Formula & Symmetry & System & Theory & Result \\
\hline
GeSbTe₃ & R-3 & sheet, 1L & optB86b-vdW & computed bandgap 0.7 eV \\
Ga₅AlAu₃La₃ & Cm & - & r²SCAN & ρ 8.592 g/cm³; mean nearest-neighbour distance 2.738 Å; unit cell dimension a 7.522 Å; unit cell dimension b 13.05 Å; c-axis lattice parameter 6.000 Å; conventional-cell β 114.8 degrees \\
GaHfSc₂ & - & (110) film, film thickness ~9 Å, plane indexed on the ordered lattice, In replacing the outermost Ga atoms & PBEsol & density of electronic states g(E) within roughly 0.2 eV on either side of the Fermi level 1.357 states/eV per atom \\
Ag₄La & Cmcm & - & SOGGA & enthalpy of formation -0.1 eV atom⁻¹ \\
Al₂Se₃ & Imm2 & (110) surface, 7.3-Å-thick slab & TASK & E_vac − E_CBM 2.9 eV \\
Sb₂CrS₆ & C2/m & - & r²SCAN & density of electronic states g(E) within roughly 0.2 eV on either side of the Fermi level 0.314 states/eV per atom; spin polarisation of the electronic states near the Fermi level -24.34 %; largest local spin magnetic moment μ_spin 2.761 μB \\
Al₂MgO₄ & I4₁/amd & point defect Cr_Al, sublattice concentration 1/8 & N12 & total spin magnetic moment of the cell 3 μB; largest local spin magnetic moment μ_spin 2.755 μB \\
InAuSb & F-43m & point defect In_Au (q = 0), 48-atom cell, μi = μi(pure element) & PET-OMat-S (machine-learned potential) & defect formation energy 0.5 eV \\